First-principles data

Q: What does DD-r2SCANH give for Ti2PbGeO6 in Fm-3m (external pressure of 8 GPa)?
A: The calculated Eg (direct) is 2.905 eV.